DFT-HSE06 run on PtCuGa (P6_3/mmc) finished: electronic density of states near the Fermi level (within about 0.2 eV) = 0.236 states/eV per atom
r2SCAN+D4 run on RbMgTlF4 (I4mm), -2.4% biaxial strain in the (001) plane finished: static relative permittivity = 12
TM run on HfZr3C (Pm-3m), on the lattice of HfZr3O finished: electronic density of states near the Fermi level (within about 0.2 eV) = 1.093 states/eV per atom
DFT-r2SCAN run on ordered BeHg2Te0.5Se2.5 (Cm) finished: lattice parameter a = 7.246 Å, cell parameter along the b axis = 12.36 Å, c = 6.844 Å, calculated density = 7.276 g/cm³, average nearest-neighbor distance ⟨dNN⟩ = 2.395 Å, interaxial angle β in the conventional cell = 90.72 °